When KRbMg2As2 (P4mm) is calculated with LDA, the energy of formation is -0.72 eV per atom. When NaLiO₂ (P-6m2) is calculated with LDA, the energy of formation is -1.27 eV per atom. We ran HSE06 on Li₂PbGeSeS₃ (Cm) and found that its density is 4.475 g/cm³, its mean distance to the nearest neighbour is 2.371 Å, its lattice constant a is 8.029 Å, its lattice constant b is 9.232 Å, its lattice constant c is 6.134 Å and its β of the conventional cell is 130.1 °. We ran SevenNet-l3i5 (machine-learned potential) on LaInCN2O2 (P3m1) (remark: without LO-TO splitting) and found that its top optical phonon is 2096 cm⁻¹.